{"compound": "Si dangling-bond defect of the Si_2O≡Si type near the interface of Al2O3 on Si(001)", "system": "0.6 Å into the Si from interface 1, the upper (001) face of Si against Al2O3, total charge 0, reaction: Si-H + NH3 → Si-NH2 + H2", "method": "r2SCAN", "remark": "one path at one site in one model; the bonds that change differ from those named; the products have a lower arrangement; not checked against measurements", "relative energy of the final state (zero = neutral passivated site alone + NH3 gas) [eV]": 0.66}
{"compound": "Si dangling bond back-bonded to three O atoms near the interface of SiO2 on Si0.75Ge0.25(110) strained to Si", "system": "4.3 Å into the amorphous SiO2 from interface 2, total charge 0, reaction: Si-H + NH3 → Si-NH2 + H2", "method": "r2SCAN+rVV10", "remark": "one path at one site in one model; an end point may not be fully relaxed; may include a change elsewhere in the stack; the path dips below its end; not checked against measurements", "relative energy of the final state (zero = neutral passivated site alone + NH3 gas) [eV]": -0.28}